Calculated properties

compound & symmetry & method & result \\
\hline
Ga₂Se₃O₁₂ & #148 & r2SCAN & mean coefficient of linear thermal expansion at 1000 K 9.6 10⁻⁶/K; mean coefficient of linear thermal expansion at 1300 K 9.8 10⁻⁶/K \\
Gd2Ru2O7 & Fd-3m & r2SCAN & mean coefficient of linear thermal expansion at 100 K 3.6 10⁻⁶/K; mean coefficient of linear thermal expansion at 200 K 6.2 10⁻⁶/K; mean coefficient of linear thermal expansion at 300 K 7.6 10⁻⁶/K; mean coefficient of linear thermal expansion at 400 K 8.3 10⁻⁶/K; mean coefficient of linear thermal expansion at 500 K 8.6 10⁻⁶/K; mean coefficient of linear thermal expansion at 700 K 9.0 10⁻⁶/K \\